DFT results

TM predicts that CuAg₂Al (space group I4/mmm) (in the unit cell of CuAg₂In) has a mean density of states in a window of roughly ±0.2 eV centred on EF of 0.328 states/eV per atom and an average Fermi velocity of 10.59 10⁵ m/s. PBEsol predicts that ordered In₀.₂₅Al₀.₇₅Sb (space group P4̄3m) (pressure: 2 GPa) has a lowest ω_opt(Γ) (< 0 if imaginary) of 41.12 cm⁻¹, an average lattice thermal conductivity at 300 K of 14.20 W m-1 K-1 and an average lattice thermal conductivity of the isotopically pure crystal at 300 K of 14.29 W m-1 K-1. r2SCAN predicts that Hg2ZnSeTe2 (space group Imm2) has a volume per atom of 31.0 Å³ per atom. optB88-vdW predicts that HgSbP (space group P3m1) (remark: without LO-TO splitting) has a highest Γ-point phonon frequency of 336 cm⁻¹. r2SCAN gives AgLa₂Y (space group I4̄m2) an average Fermi velocity of 2.644 10⁵ m/s, a ħω_p (directional average) of 3.291 eV, an intraband plasma frequency ωp (E ∥ ab) of 3.387 eV, a Drude plasma energy ħω_p along the c axis of 3.088 eV, a direction-averaged ρλ of 15.06 10⁻¹⁶ Ω m² and a resistivity–mean free path product in the basal plane of 14.26 10⁻¹⁶ Ω m². DD-RSH-CAM gives CaMg₂H₆ (space group P4/mmm) ((110) in-plane biaxial strain of +2.4%, no out-of-plane cell relaxation) a computed E_gap of 4.64 eV. HSE06 predicts that TaMoSi (space group Fmmm) has a volume per atom of 15.1 Å³ per atom. vdW-DF gives La₂IrAg (space group R3m) a volume per atom of 30.7 Å³ per atom. PBEsol gives Sc₄Ag₄AlGa₃ (space group Imm2) a mean density of states in a window of roughly ±0.4 eV centred on EF of 0.657 states/eV per atom and a frequency of the highest optical mode at Γ in the computed cell of 310.6 cm⁻¹. TPSS predicts that ordered Sn₀.₂₅Si₀.₂₅Ge₀.₅ (space group Pmm2) (-1.6% uniaxial deformation along [100]) has a strain-induced change in total energy of 1.652 meV/atom and a uniaxial tensile stress (negative in compression) of -1.481 GPa. HISS predicts that CoZnSn₂O₆ (space group R3) has a computed E_gap of 4.08 eV. PBEsol predicts that Ir₄P₄Te₃S (space group R3) has a lowest ω_opt(Γ) (< 0 if imaginary) of 106.1 cm⁻¹.